Computed values

DFT (r2SCAN) run on barium aluminum ruthenium oxide Ba2AlRuO6 [R-3m] finished: bulk/shear modulus ratio = 1.97, longitudinal sound velocity v_L = 6.01 km s⁻¹, transverse elastic wave velocity v_t = 3.31 km s⁻¹, v_m = 3.69 km s⁻¹, θ_Debye = 467 K, minimum lattice thermal conductivity = 1.3 W/(m K)
r2SCAN+rVV10 run on zinc indium selenide ZnIn5Se8 [F-43m] (remark: metallic, and in good metals electrons carry most of the heat) finished: bulk/shear modulus ratio = 4.01, longitudinal sound velocity v_L = 3.72 km s⁻¹, transverse elastic wave velocity v_t = 1.61 km s⁻¹, v_m = 1.82 km s⁻¹, θ_Debye = 183 K, minimum lattice thermal conductivity = 0.44 W/(m K)